Compound  Space group  Method  Result
YCuAu  Cmcm  r2SCAN  mean Bader basin volume V_Bader of Y 15.0 Å3; mean Bader basin volume V_Bader of Cu 18.8 Å3; mean Bader basin volume V_Bader of Au 25.1 Å3
NaUF₅  P2₁/c  r2SCAN+U  mean Bader basin volume V_Bader of Na 8.7 Å3; mean Bader basin volume V_Bader of U 18.0 Å3; mean Bader basin volume V_Bader of F 18.7 Å3
Y₆FeAl₂  P6̄2m  r2SCAN  mean Bader basin volume V_Bader of Y 20.8 Å3; mean Bader basin volume V_Bader of Fe 37.0 Å3; mean Bader basin volume V_Bader of Al 40.4 Å3
CaCePt₄  F4̄3m  r2SCAN  mean Bader basin volume V_Bader of Ca 12.6 Å3; mean Bader basin volume V_Bader of Ce 19.4 Å3; mean Bader basin volume V_Bader of Pt 20.6 Å3
Y₂Rh₅GeB₂  P4/mbm  r2SCAN  mean Bader basin volume V_Bader of Y 12.8 Å3; mean Bader basin volume V_Bader of Rh 16.8 Å3; mean Bader basin volume V_Bader of Ge 15.4 Å3; mean Bader basin volume V_Bader of B 8.2 Å3
Y₉Al₃O₂  P3̄m1  r2SCAN  mean Bader basin volume V_Bader of Y 19.5 Å3; mean Bader basin volume V_Bader of Al 39.8 Å3; mean Bader basin volume V_Bader of O 12.7 Å3
Sr₂Au₁₅Sn₂  R3̄m  r2SCAN  mean Bader basin volume V_Bader of Sr 18.5 Å3; mean Bader basin volume V_Bader of Au 20.7 Å3; mean Bader basin volume V_Bader of Sn 22.2 Å3
Sr₃RhGa₃  C2/m  r2SCAN  mean Bader basin volume V_Bader of Sr 22.1 Å3; mean Bader basin volume V_Bader of Rh 27.1 Å3; mean Bader basin volume V_Bader of Ga 31.9 Å3